Simulation summary

formula, space group, system, functional, remark, result
monoclinic hafnium oxide, -, "complex formed by a scandium-for-hafnium substitution and an interstitial copper atom (Sc_Hf–Cu_i), total magnetic moment 1 μB for q = +1 and 0 μB for q = 0", HISS, such values missed their lab check, "photon energy of vertical emission on electron capture at charge +1, if radiative 1.67 eV; vertical absorption energy for exciting an electron from the defect at charge 0 to the conduction band 4.99 eV"
4H-SiC, P63mc, "Y on Si's site, on the quasi-cubic site of Si, net spin 1 μB at charge 0 and 0 μB at charge -1", DD-r²SCAN, such values missed their lab check, "photon energy of vertical emission on electron capture at charge 0, if radiative 2.05 eV; vertical absorption energy for exciting an electron from the defect at charge -1 to the conduction band 2.99 eV; vertical emission energy for radiative hole capture at charge state -1 0.52 eV; vertical hole photoionization energy of the defect in charge state 0 1.45 eV"